Calculated properties

Ta4N3 (I4/mmm), Cr on Ta's site, vacancy-ordered rock-salt structure, the lowest of the inequivalent sites; DFT-r2SCAN; Cr Bader charge: 1.22 e; local magnetic moment on Cr: 2.51 μ_B; defect relaxation volume: -2.5 Å3; minimum Cr-N distance: 2.11 angstrom